Q: What does DFT-PBEsol give for orthorhombic SrZnF4 (space group #63)?
A: The E_form is -3.1 eV atom⁻¹.

Task: estimate the DFT-PBEsol result for monoclinic Bi2TaVO8 (space group #13).
Answer: E_form -2.1 eV atom⁻¹

Q: What does DFT-PBEsol give for trigonal SrV2O6 (space group #162)?
A: The E_form is -2.6 eV atom⁻¹.

Task: estimate the MACE-MPA-0 (machine-learned potential) result for tetragonal Nb8Re (space group #139).
Answer: E_form -0.1 eV atom⁻¹

Q: What does DFT (LDA) give for orthorhombic Ti2VPt (space group #40) (remark: doubtful: it includes the strain energy of another functional's geometry)?
A: The E_form is -0.6 eV atom⁻¹.

Task: estimate the DFT-r2SCAN result for tetragonal Na2I3BrF2 (space group #107).
Answer: E_form -1.4 eV atom⁻¹

Task: estimate the DFT-r2SCAN result for tetragonal Hf2FeCu (space group #123).
Answer: E_form -0.1 eV atom⁻¹

Q: What does SevenNet-0 (machine-learned potential) give for PdNi2Si2 (space group I4/mmm)?
A: The E_form is -0.4 eV atom⁻¹.

Task: estimate the PET-OMat-S (machine-learned potential) result for cubic CrFeSi2 (space group #225).
Answer: E_form -0.2 eV atom⁻¹

Task: estimate the MS-PBEl result for Ni2Cu4Al9 (space group P-3m1) (remark: doubtful: it includes the strain energy of another functional's geometry).
Answer: E_form -0.4 eV atom⁻¹

Q: What does r2SCAN+rVV10 give for rhombohedral NiCu3Al3 (space group #160) (remark: doubtful: it includes the strain energy of another functional's geometry)?
A: The E_form is -0.2 eV atom⁻¹.

Task: estimate the DFT-PBEsol result for Hf5ZrRh4 (space group P4/mmm).
Answer: E_form -0.7 eV atom⁻¹

Task: estimate the DFT (LDA) result for Ga4B3Sb7 (space group R3) (remark: doubtful: it includes the strain energy of another functional's geometry).
Answer: E_form 0.2 eV atom⁻¹

Q: What does DFT-PBEsol give for Ta2Ge (space group I4/mmm)?
A: The E_form is -0.2 eV atom⁻¹.

Task: estimate the DFT-r2SCAN result for Ca3Al3Si2TaO14 (space group P321).
Answer: E_form -3.3 eV atom⁻¹

Task: estimate the PET-OMat-S (machine-learned potential) result for monoclinic CrV2Te4 (space group #8) (remark: doubtful: it relaxed to a cell whose proportions differ from the given one's by over 8%).
Answer: E_form -0.3 eV atom⁻¹

Q: What does DFT (LDA) give for cubic Pb2AlBiO6 (space group #225) (remark: doubtful: it includes the strain energy of another functional's geometry)?
A: The E_form is -1.7 eV atom⁻¹.

Task: estimate the SevenNet-0 (machine-learned potential) result for NaLaRuH6 (space group F-43m).
Answer: E_form -0.6 eV atom⁻¹

Task: estimate the BEEF-vdW result for Ti3VSe8 (space group P-3m1) (remark: doubtful: it includes the strain energy of another functional's geometry).
Answer: E_form -1.0 eV atom⁻¹

Task: estimate the MACE-MPA-0+D3(BJ) (machine-learned potential) result for triclinic C8H7BrO2 (space group #2) (remark: doubtful: it relaxed to a cell whose proportions differ from the given one's by over 8%).
Answer: E_form -0.4 eV atom⁻¹

Q: What does r2SCAN+rVV10 give for monoclinic BaAu2As2 (space group #11) (remark: doubtful: it includes the strain energy of another functional's geometry)?
A: The E_form is -0.6 eV atom⁻¹.

Task: estimate the WC result for triclinic Cs2Sb2TeSe3 (space group #1) (remark: doubtful: it includes the strain energy of another functional's geometry).
Answer: E_form -0.6 eV atom⁻¹

Task: estimate the DFT-HSE06 result for monoclinic AuAgS4 (space group #13).
Answer: E_form 0.0 eV atom⁻¹

Q: What does vdW-DF-cx give for Hf4Mo (space group R-3m) (remark: doubtful: it includes the strain energy of another functional's geometry)?
A: The E_form is 0.0 eV atom⁻¹.

Task: estimate the MS2 result for orthorhombic PbTiO3 (space group #38).
Answer: E_form -2.5 eV atom⁻¹
In the lab, PbTiO3 (macedonite, P4mm) shows a formation enthalpy of -1198.7 kJ/mol (298.15 K).

Q: What does AM05 give for trigonal Co3Zn2Sn (space group #164) (remark: doubtful: it includes the strain energy of another functional's geometry)?
A: The E_form is -0.1 eV atom⁻¹.

Task: estimate the optB86b-vdW result for Au2NiSn (space group P4/mmm).
Answer: E_form 0.0 eV atom⁻¹

Task: estimate the PET-OMAD-S (machine-learned potential) result for rhombohedral ZnCd3SeTe3 (space group #160).
Answer: E_form -0.4 eV atom⁻¹

Q: What does WC give for CuAl2-type In2Cu (remark: doubtful: it includes the strain energy of another functional's geometry)?
A: The E_form is 0.0 eV atom⁻¹.

Task: estimate the DFT-r2SCAN result for tetragonal Y2ZrIr3 (space group #123).
Answer: E_form -0.9 eV atom⁻¹

Q: What does SCAN give for 2H-MoSSe (space group P63mc) (remark: doubtful: it includes the strain energy of another functional's geometry)?
A: The E_form is -0.6 eV atom⁻¹.

Q: What does mBEEF give for cubic Fr2AgF6 (space group #225) (remark: doubtful: it includes the strain energy of another functional's geometry)?
A: The E_form is -2.0 eV atom⁻¹.